Computed values

1. Ba24IrSb7(BO3)8 (P-3m1, No. 164): HSEsol V/N 23.5 Å^3/atom
2. Sr5Cu12HgSi6Se24 (C2, No. 5): r²SCAN net magnetic moment μ 0.00 μB per atom